Task: estimate the r2SCAN+rVV10 result for ZrO2 in the polar orthorhombic Pca2_1 phase (in-plane cell vectors of the polar phase's (101) plane scaled by -2% biaxial strain, own orientation of lowest energy).
Answer: average Bader charge of Zr 2.69 e and average Bader charge of O -1.34 e